[optB88-vdW] NbSnS₂Se₂ (space group #156): formation energy = -0.65 eV/atom
[rev-vdW-DF2] SnMoS₂Se₂ (space group #156): formation energy = -0.42 eV/atom
[DFT-PBE] Cd3AsP (space group Cmme): formation energy = 0.10 eV/atom
[DFT-PBEsol] Na2NiO2 (space group P21/m): formation energy = -1.21 eV/atom
[DFT-PBE] Sn₅GeSi₄ (space group #160) (remark: doubtful: it includes the strain energy of another functional's geometry): formation energy = 0.22 eV/atom
[SevenNet-0 (machine-learned potential)] LuYLa₂O₆ (space group #156): formation energy = -3.49 eV/atom
[PET-OMAD-S (machine-learned potential)] Pt₃Se₄Te₂ (space group #156) (remark: doubtful: it includes the strain energy of another functional's geometry): formation energy = -0.35 eV/atom
[PBE+U] FeNaRbO₂ (space group #15): formation energy = -1.49 eV/atom
[r2SCAN+rVV10] Ge₄SSe₃ (space group #2): formation energy = -0.24 eV/atom
[DFT (LDA)] CuAlTe2 (space group P3m1) (remark: doubtful: it includes the strain energy of another functional's geometry): formation energy = -0.23 eV/atom
[DFT-PBE] In8As5Sb3 (space group Pm): formation energy = -0.18 eV/atom
[DFT-PBE] B3P2Sb (space group Imm2): formation energy = -0.08 eV/atom
[WC] Al₄Co₁₅ (space group #123) (remark: doubtful: it includes the strain energy of another functional's geometry): formation energy = -0.04 eV/atom
[PBE+D3(BJ)] NbSnS3Se (space group P3m1): formation energy = -0.73 eV/atom
[WC] alpha-BiB3O6 (space group C2) (remark: doubtful: it includes the strain energy of another functional's geometry): formation energy = -2.19 eV/atom
[DFT-PBEsol] WVO₅ (space group #38): formation energy = -2.21 eV/atom
[PET-OMAD-S (machine-learned potential)] TaScLi₂Se₄ (space group #10): formation energy = -1.23 eV/atom
[DFT-r2SCAN] OsNbLi₂O₆ (space group #146) (remark: doubtful: it includes the strain energy of another functional's geometry): formation energy = -2.09 eV/atom
[DFT-PBE] CoW₂Si (space group #216): formation energy = 0.13 eV/atom
[DFT-PBE] Ge₂ZrTiO₆ (space group #25): formation energy = -2.23 eV/atom
[SevenNet-l3i5 (machine-learned potential)] BaPbTi2O6 (space group Pmm2): formation energy = -2.70 eV/atom
[PET-OMat-S (machine-learned potential)] NiRu (space group P4/mmm): formation energy = 0.17 eV/atom
[rSCAN] PbGe₂SiO₈ (space group #5) (remark: doubtful: it includes the strain energy of another functional's geometry): formation energy = -1.76 eV/atom
[SCAN] BaPd2PSb (space group P4mm): formation energy = -0.81 eV/atom
[DFT-PBEsol] Cu₆Cl₅I (space group #65): formation energy = -0.22 eV/atom
[DFT-PBE] Hf3GeO8 (space group P4/mmm): formation energy = -2.81 eV/atom
[DFT-r2SCAN] In3Al2P5 (space group R3m): formation energy = -0.50 eV/atom
[PET-OMat-S (machine-learned potential)] KCo2Hg9 (space group P6/mmm): formation energy = 0.14 eV/atom
[SevenNet-l3i5 (machine-learned potential)] PtCo₁₀Fe₃ (space group #156): formation energy = 0.08 eV/atom
[DFT-PBE] CaZn2As2 (space group P-3m1): formation energy = -0.65 eV/atom
[DFT-PBE] LaHgTe₂ (space group #166): formation energy = -0.86 eV/atom
[optB86b-vdW] Al₃In₂Sb₂As₃ (space group #160) (remark: doubtful: it includes the strain energy of another functional's geometry): formation energy = -0.22 eV/atom